First-principles data

compound & case & method & remark & shift in bulk-based ionization potential from the bare-slab value (averaged over both surfaces) [eV] \\
\hline
vacuum-separated ZrO$_{2}$ (111) slab containing 8 cation planes and constructed from the non-centrosymmetric orthorhombic structure (space group Pca2_1) & polar axis c, with 4 H2O taken up on each face and 1 × (H⁺ taken off on the positive face and H⁺ added on the negative face) per 46 Å² cell & one-shot HSE06 on r2SCAN+rVV10 orbitals and geometries & not checked against measurements; some molecules are loosely bound and turn easily; sensitive to the arrangement of H & -1.59 \\
unsupported (100) nanosheet comprising 6 cationic layers of antipolar Pbca-HfO$_{2}$ & indexed on a 10.0 × 5.2 × 5.0 Å cell, with 1 HF taken up on each face per 26 Å² cell & one-shot HSE06 on r2SCAN+rVV10 orbitals and geometries & not checked against measurements; sensitive to the arrangement of H & 0.43 \\